First-principles data

* TaW2N3 in P-6m2, neutral N interstitial, 24-atom cell: DFT-r2SCAN near-Fermi-level density of states (DOS, window half-width ≈ 0.4 eV) 0.360 states/eV per atom
* TaW3S6Te2 in P3m1, neutral Te-on-S antisite (site 3 of 6), 36-atom cell: DFT-PBE near-Fermi-level density of states (DOS, window half-width ≈ 0.4 eV) 0.236 states/eV per atom
* Ti3SeS2 in P-6m2, Mn substituting for Ti (next to 3 S and 3 Se), 1 in 12: DFT-PBE near-Fermi-level density of states (DOS, window half-width ≈ 0.4 eV) 0.438 states/eV per atom, spin polarisation of the electronic states near the Fermi level 13.21 %, net magnetic moment of the simulation cell (spin only) 2.933 μB, largest local spin magnetic moment μ_spin 3.366 μB
* L12 Au3Ag in Pm-3m, No. 221, neutral Au-site vacancy (V_Au), 32-atom cell: DFT-PBEsol (remark: doubtful) near-Fermi-level density of states (DOS, window half-width ≈ 0.4 eV) 0.271 states/eV per atom
* TaWMo in I4mm, Nb substituting for W, 11.1% Nb: PBE+SOC near-Fermi-level density of states (DOS, window half-width ≈ 0.4 eV) 0.494 states/eV per atom
* ζ′-Au5Sn, Cd dopant on a Sn site (Cd_Sn), 1 in 4: PBE+D3(BJ) (remark: doubtful) near-Fermi-level density of states (DOS, window half-width ≈ 0.4 eV) 0.315 states/eV per atom
* GeSi7 in R3, No. 146, Sb dopant on a Ge site (Sb_Ge), 1 in 4: DFT-r2SCAN (remark: doubtful) near-Fermi-level density of states (DOS, window half-width ≈ 0.4 eV) 0.153 states/eV per atom
* α-Ti in P6_3/mmc, No. 194, Zr on a lattice site (Zr_Ti), 1 in 36: PBE+rVV10L near-Fermi-level density of states (DOS, window half-width ≈ 0.4 eV) 1.276 states/eV per atom
* PtSeTe in P3m1, Al substituting for Pt, 1 in 9: rev-vdW-DF2 (remark: doubtful) near-Fermi-level density of states (DOS, window half-width ≈ 0.4 eV) 0.338 states/eV per atom
* C2As2Te in P-3m1, No. 164, S dopant on a Te site (S_Te), 1 in 7: PBE+D3(BJ) near-Fermi-level density of states (DOS, window half-width ≈ 0.4 eV) 0.247 states/eV per atom
* MnVO4 in Cmmm, No. 65: DFT (LDA) near-Fermi-level density of states (DOS, window half-width ≈ 0.4 eV) 0.479 states/eV per atom, spin polarisation of the electronic states near the Fermi level -23.97 %, largest local spin magnetic moment μ_spin 2.412 μB
* HfSn2STe5, ultrathin sheet: DFT-PBE near-Fermi-level density of states (DOS, window half-width ≈ 0.4 eV) 0.315 states/eV per atom
* TaPt3 in Pmmn, No. 59: MS2 near-Fermi-level density of states (DOS, window half-width ≈ 0.4 eV) 0.541 states/eV per atom
* TiTaSi4 in F222, No. 22, Mo dopant on a Ti site (Mo_Ti), 1 in 6: DFT-PBEsol near-Fermi-level density of states (DOS, window half-width ≈ 0.4 eV) 0.317 states/eV per atom
* Pt2IrNiSi4 in Pm: DFT-r2SCAN near-Fermi-level density of states (DOS, window half-width ≈ 0.4 eV) 0.223 states/eV per atom
* GaSn in I-4m2, Bi substituting for Sn, 1 in 16: DFT-PBE near-Fermi-level density of states (DOS, window half-width ≈ 0.4 eV) 0.503 states/eV per atom